Calculated properties

At the BEEF-vdW on rev-vdW-DF2 geometries level, an ordered monolayer of the carboxylic acid C7H6O2 (R-COOH → RCOO* + ½ H2, R = phenyl) on bare Re(0001) (remark: not checked against measurements; a small difference, which magnifies errors; at one density or more, a ring has leant over, and binds through its carbons) shows a reaction energy per added molecule (on going from 3.81 to 4.36 per nm², negative if favourable) of 0.9 eV and a reaction energy per added molecule (on going from 4.36 to 5.08 per nm², negative if favourable) of -4.2 eV.
At the r²SCAN level, an interstitial Ag in porous organosilicate glass (SiCOH) (methyl:Si ratio 2:3) (charge 0, mean over cells) (remark: not checked against measurements; the glass is a bond-switching model) shows a barrier to migrate 10 Å from its lowest site of 0.12 eV.
According to r²SCAN, aluminum phosphide (space group No. 216) (in tension along [100], other stresses relaxed) (remark: past the first instability in r2SCAN) has a transverse strain (perpendicular to the load and to [010], at 32.5% tensile strain) of -5.1 %, a transverse strain (perpendicular to the load and to [010], at 35% tensile strain) of -5.3 %, a transverse strain (perpendicular to the load and to [010], at 37.5% tensile strain) of -6.0 % and a transverse strain (perpendicular to the load and to [010], at 40% tensile strain) of -7.0 %.
At the PBEsol on r²SCAN geometries level, diffusion of interstitial vanadium in titanium diboride (space group No. 191) (remark: not checked against measurements; may not be converged with the cell's size) shows a solution energy at the highest saddle (against bulk V) of 10.61 eV.
According to LAK on r²SCAN geometries, a Zn atom (bonded to 4 O; 3.46 Å from the defect) at an O vacancy holding one H (charge +1; as H on metal; the missing O was bonded to 1 In, 1 Ga and 1 Zn; nearest metals Ga at 1.8 Å, Zn at 2.3 Å, In at 2.6 Å, Ga at 3.2 Å and Zn at 3.3 Å) in amorphous In-Ga-Zn oxide (In:Ga:Zn = 1:2:1) (remark: such values missed their lab check; a learned potential made the glass; the sign means little, as η is near 1) has a quadrupole coupling C_Q of ⁶⁷Zn of -19.7 MHz.
According to DD-PBE0 on r²SCAN+rVV10 geometries, perovskite CaTiO3 with 2 Nd for Ca and 1 Ca vacancy in 8 formula units (lowest arrangement found, stress-free, space group Pmm2) (remark: not checked against measurements; 4f levels left out) has a computed band gap of 4.00 eV.
At the r²SCAN level, H_i at the SiO2/GaN interface for both polarities of GaN (1.8 Å into the amorphous SiO2 from interface 1, the Ga face, (0001), of GaN against SiO2, bonded to 1 O at charge +1, bonded to 1 Ga at charge -1, Fermi level at the VBM of GaN, against H2 molecules) (remark: one site in one model; not checked against measurements) shows a formation energy (charge +1) of -1.92 eV and a formation energy (charge -1) of 1.82 eV.
According to HSE, an O atom (bonded to 3 Al at 1.76 to 1.83 Å; 2.9 Å from the defect's centre; 3.3 Å into the amorphous Al2O3 from the interface) at an O vacancy with added H (charge +3; 1.6 Å into the amorphous Al2O3 from the interface) in a stack of Al2O3 (amorphous) on Ga2O3(-201) (β phase) (remark: one small model of the interface; the glass has partly ordered; includes a wider rearrangement of the stack; atoms move off their sites; the passivant doesn't stay bonded at the defect) has an intrinsic-atomic-orbital (IAO) charge of O (ground state) of -0.90 e.
At the rev-vdW-DF2 level, CH2OH* dissociation to CHOH* and H* on Mo/Si-terminated t-MoSi2(110) (remark: not checked against measurements) shows a reaction energy (each species adsorbed separately) of 0.19 eV.
At the transition-state theory with Eckart tunneling on PBE0-D3(BJ)//ωB97X-D3(BJ) level, the protonolysis reaction Ir(OH)3F3(g) + H2O(g) → Ir(OH)4F2(g) + HF(g) (remark: the same calculation in ωB97M-V missed its lab check on rates; strong spin-orbit coupling is left out) shows a log10 of the rate constant in cm³ molecule⁻¹ s⁻¹ (100 °C, high-pressure limit) of -34.0, a log10 of the rate constant in cm³ molecule⁻¹ s⁻¹ (200 °C, high-pressure limit) of -29.6, a log10 of the rate constant in cm³ molecule⁻¹ s⁻¹ (300 °C, high-pressure limit) of -26.6 and a log10 of the rate constant in cm³ molecule⁻¹ s⁻¹ (400 °C, high-pressure limit) of -24.6.
According to ωB97M-V//ωB97X-D3(BJ), gaseous MnCp(CO)(PF3) (name: carbonyl(cyclopentadienyl)(trifluorophosphine)manganese) (remark: a ground state's spin is unsure) has a change in the cation's energy on relaxing from the neutral's geometry of -0.44 eV and a change in the anion's energy on relaxing from the neutral's geometry of -0.40 eV.
According to r²SCAN, a Zr atom (bonded to 8 O at 2.01 to 2.44 Å; bonded to the added O; 2.8 Å into the orthorhombic Hf0.5Zr0.5O2 from the electrode's outer plane that the polarization points away from) at interstitial O (1.5 Å into the orthorhombic Hf0.5Zr0.5O2 from the electrode's outer plane that the polarization points away from) in a stack of TiN(111)/orthorhombic Hf0.5Zr0.5O2/TiN(111) stack with 5.6 additional O atoms per nm² (remark: one small model of the interface; the oxide has a head-to-head domain wall; includes a wider rearrangement of the stack; atoms move off their sites) has a Bader charge of Zr (ground state) of 2.63 e and a gain of electrons on the atom with a core hole (in the bands within about 1 eV of the Fermi level) of 0.85.
At the r²SCAN ΔSCF on r²SCAN+rVV10 geometries level, a surface Ga atom (bonded to 3 N, and to N of the adsorbate; 1.8 Å below the adsorbate-free surface's top heavy atom) beside the adsorbed product of the step NH2* + N2H4 → NHNH2* + NH3 on GaN(10-10) surface with every topmost Ga capped by one NH2 and every topmost N by one H (coverage 1.01 per nm²) (remark: its lab check passed, but had no case like this; the product may have lower forms) shows a core-level Ga 2p3/2 binding-energy shift (relative to the substrate's own line) of 0.10 eV, an initial-state part of the Ga 2p3/2 shift (relative to the substrate's own line) of -0.12 eV and a final-state (screening) part of the Ga 2p3/2 shift (relative to the substrate's own line) of 0.22 eV.
At the r²SCAN level, a vacancy of In next to a vacancy of O in bixbyite In2O3 (space group Ia-3) (on the In site with 6 O neighbours at a mean 2.19 Å, net spin 1 μB at charge 0 and 0 μB at charge -1) (remark: one charge is never the lowest (negative U); the host also self-traps holes; such energies were too low in their lab check) shows a vertical emission energy if radiative (hole capture at charge -1) of 0.23 eV and a vertical photoionization energy (hole release from charge 0) of 1.63 eV.
According to r²SCAN+rVV10//rev-vdW-DF2, OCCH2CO* dissociation into CH2CO* and CO* on Ir(100) (remark: the same calculation in rev-vdW-DF2 missed its lab check) has an activation barrier from the adsorbed reactant of 0.65 eV.
According to r²SCAN+rVV10, the band of the skeletal bend at C bonded to O, two Ru and W (mixed with the skeletal bend at Ru bonded to C, O and 9 Ru; the 3rd highest in wavenumber of 3 such; one mode per cell) at the reacting site after the step W(CO)6 → W(CO)5* + CO* on bare Ru(0001) (1.0 nm² cell) (remark: the product may have lower forms) has a share of the named motion in the band of 22 %.